Q: What does MACE-MPA-0 (machine-learned potential) give for PtNi7Ge2Si6 [#6] ((010) biaxial strain, ε = -1.2%)?
A: The strain energy per atom is 1.586 meV atom⁻¹ and the mean biaxial stress (tension positive) is -1.652 GPa.

Q: What does rev-vdW-DF2 give for Ge2Ga2Te5 [#164] ((0001) biaxial strain, ε = -1%)?
A: The mean biaxial stress (tension positive) is -0.809 GPa.